Computed values

Task: estimate the HSE result for LuAgTe2 (lutetium silver telluride) (space group P-3m1).
Answer: calculated Eg (direct) 2.122 eV

Task: estimate the mBEEF result for a (11-20)-oriented HgAsP surface (space group P3m1) (5.2 Å film).
Answer: calculated Eg (direct) 1.164 eV

Task: estimate the SOGGA result for the (010) surface of YbH2O2Cl (space group P21/m) (7.0 Å film) (remark: 4f levels left out).
Answer: calculated Eg (direct) 4.522 eV

Task: estimate the HSE result for aluminium niobate (space group P21212).
Answer: calculated Eg (direct) 4.207 eV

Q: What does HSE give for a (110)-oriented magnesium boronitride surface (space group P4/mmm) (4.4 Å film)?
A: The calculated Eg (direct) is 2.405 eV.

Task: estimate the HISS result for a (001)-oriented ordered Mg0.5Zn0.5SiO3 surface (space group C2/c) (7.4 Å film).
Answer: calculated Eg (direct) 5.409 eV

Task: estimate the DFT-LDA result for a (010)-oriented MgCu2SiSe3Te surface (space group Cm) (4.1 Å film).
Answer: calculated Eg (direct) 1.528 eV

Task: estimate the HSE result for a (101)-oriented cesium hydrogen sulfide surface (space group I4/m) (18.0 Å film).
Answer: calculated Eg (direct) 4.159 eV

Task: estimate the r²SCAN result for a (11-20)-oriented CaAlSiH surface (space group P3m1) (8.2 Å film).
Answer: calculated Eg (direct) 1.096 eV

Q: What does MGGAC give for the (010) surface of Ag2ClBr (space group Fmm2) (17.7 Å film)?
A: The calculated Eg (direct) is 2.404 eV.

Q: What does r2SCAN+D3(BJ)+SOC give for a (0001)-oriented surface of Fr3As (francium arsenide) (space group P63/mmc) (5.7 Å film) (remark: doubtful: the gap is so narrow that the bands may be crossed or inverted)?
A: The calculated Eg (direct) is 0.339 eV.

Task: estimate the MS-B86bl result for a two-dimensional crystal of Pd2S3 (palladium sulfide) (space group Pmmn) (2 layers).
Answer: calculated Eg (direct) 0.746 eV

Task: estimate the GGA-PBEsol result for a (010)-oriented surface of BaInTaO5 (barium indium tantalum oxide) (space group C2/c) (9.7 Å film).
Answer: calculated Eg (direct) 1.235 eV

Task: estimate the HSE result for carborundum (space group Amm2).
Answer: calculated Eg (direct) 1.102 eV
In experiments on SiC (3C, F-43m), the smallest direct gap is 5.8 eV (X5v-X1c critical point transition, assigned with band calculation, reflectivity).

Task: estimate the HSE12s+SOC result for the (11-20) surface of RbNaHg2Br6 (space group R-3) (7.1 Å film) (remark: doubtful: the cells may differ in a second way, such as a distortion that only some of them made, so their differences needn't come from the stated change).
Answer: calculated Eg (direct) 3.807 eV

Q: What does HSE give for the (010) surface of ZnInNO (space group Pmc21) (11.6 Å film)?
A: The calculated Eg (direct) is 1.330 eV.

Task: estimate the HSE result for a (001)-oriented surface of barium chromate(VI) (space group Cmcm) (4.0 Å film).
Answer: calculated Eg (direct) 4.408 eV
When bulk BaCrO4 (Pnma) is measured, the band gap is 2.63 eV.

Task: estimate the HSE12 result for a sheet of SnCl2 (space group C2/m) (1 layer).
Answer: calculated Eg (direct) 3.749 eV
Experiment gives bulk SnCl2 (Pnma) a band gap of 3.9 eV.

Q: What does HSE give for a (11-20)-oriented surface of SrCuSb (strontium copper antimonide) (space group P63/mmc) (4.5 Å film)?
A: The calculated Eg (direct) is 1.732 eV.

Task: estimate the DFT-LDA result for CaLaPTe (space group R3m).
Answer: calculated Eg (direct) 1.265 eV

Task: estimate the HSE result for the (001) surface of rock-salt SrS (space group Fm-3m) (9.0 Å film).
Answer: calculated Eg (direct) 3.601 eV
When bulk SrS (NaCl structure, Fm-3m) is measured, the smallest direct gap is 4.83 eV (2 K, at X).

Task: estimate the MS0 result for the (100) surface of PtSnS (space group Pca21) (12.2 Å film).
Answer: calculated Eg (direct) 0.344 eV

Task: estimate the HSE result for the (010) surface of CdZn3Se2Te2 (space group Cm) (4.2 Å film).
Answer: calculated Eg (direct) 3.408 eV

Task: estimate the HSE result for ordered Sc0.25In0.25Ga0.5N (space group C2/m).
Answer: calculated Eg (direct) 3.126 eV

Q: What does HISS give for YGe2NbO6 (space group Amm2)?
A: The calculated Eg (direct) is 4.828 eV.

Q: What does r2SCAN+D3(BJ) give for a two-dimensional crystal of USb2O6 (space group C2/m) (2 layers)?
A: The calculated Eg (direct) is 1.864 eV.

Task: estimate the HSE result for a (100)-oriented surface of InGa2P3 (indium gallium phosphide) (space group C2) (5.9 Å film).
Answer: calculated Eg (direct) 1.205 eV

Q: What does HSE give for a (11-20)-oriented Ca3SeC3 surface (space group P-6m2) (10.1 Å film)?
A: The calculated Eg (direct) is 1.207 eV.

Q: What does sX-LDA give for a (010)-oriented InSb2Se surface (space group P-1) (20.9 Å film)?
A: The calculated Eg (direct) is 0.966 eV.

Task: estimate the MGGAC result for a two-dimensional crystal of ordered InTe0.5Se0.5 (space group Cm) (1 layer).
Answer: calculated Eg (direct) 2.747 eV

Q: What does HISS give for a (010)-oriented Ga3NPSb surface (space group Cm) (5.6 Å film)?
A: The calculated Eg (direct) is 1.612 eV.

Task: estimate the HSE result for a (100)-oriented surface of Na2CdTiO4 (sodium cadmium titanium oxide) (space group I-4) (7.6 Å film).
Answer: calculated Eg (direct) 3.695 eV